## zirconium-doped wurtzite AlN (6.25% of the cation sites) with 2.08% compensating cation vacancies, stress-free, one quasi-random Al44Zr3N48 cell, single domain
HSE06 results
remark: the same calculation in r2SCAN+rVV10 missed its lab check
piezoelectric charge coefficient (d33): 9.1 pm/V
piezoelectric charge coefficient (d31): -3.2 pm/V
piezoelectric charge coefficient (d15): -2.5 pm/V
thin-film piezoelectric coefficient d33,f along c, substrate-clamped: 6.79 pm/V

## pseudomorphic Co/Cu(100), 1 monolayer
r2SCAN+rVV10 results
work function: 4.71 eV
closest film–substrate contact to Cu, first film layer: 2.49 Å
net Bader charge per atom of the first layer: 0.06 e
absolute value of the Hirshfeld-projected spin moment per atom, top layer: 1.92 μ_B
d-band center of the top layer relative to the Fermi level: -1.48 eV

## wurtzite AlN with Ga on 12.5% of the cation sites and Lu on 12.5% of the cation sites, stress-free, one quasi-random Al36Ga6Lu6N48 cell, single domain
r2SCAN+rVV10 results
remark: not checked against measurements
C11: 343 GPa
C12: 139 GPa
C13: 119 GPa
C33: 313 GPa
C44: 101 GPa

## gaseous Sb(CF3)Cl2, name: dichloro(trifluoromethyl)antimony
CCSD(T)//ωB97X-D3(BJ) results
remark: not checked against measurements
ionisation energy (vertical): 10.49 eV
first adiabatic ionization energy: 10.01 eV
vertical electron affinity: 0.56 eV
adiabatic electron affinity (EA_a): 1.95 eV
E(neutral) − E(anion) at the anion's equilibrium geometry: 3.65 eV

## Sr-substituted polar orthorhombic HfO2 with Sr on 3.12% of cation sites and 1.56% of the O sites vacant to compensate it, (111) film at -1% biaxial strain, one quasi-random Hf31SrO63 cell
HSE06 on r2SCAN+rVV10 geometries results
remark: not checked against measurements
calculated band gap E_g (counting any defect levels): 5.29 eV

## La-substituted Al0.83Sc0.17N in the rocksalt structure (La cation-site fraction 2.08%), stress-free, one quasi-random Al39Sc8LaN48 cell
r2SCAN+rVV10 results
average effective coordination number of Al: 5.8
mean interatomic distance from Al to its bonded neighbors: 2.049 Å
average effective coordination number of Sc: 5.8
mean interatomic distance from Sc to its bonded neighbors: 2.148 Å
average effective coordination number of La: 5.9
mean interatomic distance from La to its bonded neighbors: 2.290 Å

## O overlayer of adatoms on Si-terminated NiSi2(111), 1.15 nm² cell
RPBE//rev-vdW-DF2 results
remark: not checked against measurements; the surface itself rearranges; lies above a mixture of thinner and denser layers in rev-vdW-DF2
E_f per adsorbate at 5.2 nm⁻² (average, referenced to O2(g)): -2.27 eV
E_f per adsorbate at 7.8 nm⁻² (average, referenced to O2(g)): -2.44 eV

## non-crystalline In–Ga–Zn oxide with [In]:[Ga]:[Zn] = 3:1:1, In atom (bonded to 6 O; 3.77 Å from the defect) at an O vacancy holding one H (charge -1; as H on metal; the missing O was bonded to 2 In and 1 Ga; nearest metals Ga at 1.9 Å, In at 2.2 Å, In at 2.5 Å, In at 3.5 Å and In at 3.7 Å)
LAK on r2SCAN geometries results
remark: such values missed their lab check, which had only other elements; a learned potential made the glass; it may ionize in a larger cell; metals trap two of the electrons, and in HSE06 such forms are almost never as stable as charge +1
¹¹⁵In C_Q: 210 MHz

## Ir3Zr5 in P6_3/mcm, r2SCAN structure
HSE06 + Boltzmann transport with a constant mean free path results
remark: the same calculation in r2SCAN missed its lab check; so anisotropic that a polycrystal's value can lie far from the mean
initial slope dρ_H/dB of the ordinary Hall resistivity for B ∥ a at 295 K (negative if electron-like): 0.734 ×10⁻¹⁰ m³/C
low-field ordinary Hall coefficient R_H at 295 K for B ∥ c: -11.4 ×10⁻¹⁰ m³/C
ordinary R_H at 295 K (low-field limit, directional average, negative if electron-like): -3.31 ×10⁻¹⁰ m³/C

## fluorine substituting for oxygen in amorphous indium gallium oxide with In:Ga = 1:2
r²SCAN results
remark: a learned potential made the glass; not checked against measurements
site-to-site standard deviation of the oxygen vacancy filling energy (from ½F2, charge 0 → +1, E_F at the conduction band minimum): 0.50 eV
site-to-site standard deviation of the oxygen vacancy filling energy (from ½F2, charge +2 → +1, E_F at the conduction band minimum): 0.63 eV

## RuCl4* + BH2* → RuCl3* + BH2Cl* on Ru(0001)
rev-vdW-DF2 results
remark: this method missed its lab check; further bonds break past the saddle
ΔE‡ from the separately adsorbed reactants: 0.56 eV

## α-quartz SiO2(0001) with 9.7 F per nm², etch step (*O)2SiF2 + HF(g) + HF(g) → (*O)SiF3 + *OH + HF(g) (HF breaking the Si-O back bond, with a second HF as the proton's relay), 1.44 nm² cell
RPBE//r2SCAN+rVV10 results
remark: not checked against measurements
coadsorption energy E_coads of both reactant molecules (negative = bound): -0.12 eV
net energy change from isolated reactants to isolated products: 0.28 eV
reaction energy from separated reactants to separated products at the most favorable site found: -0.08 eV
energy of reaction from infinitely separated reactants to surface-bound products prior to desorption: 0.27 eV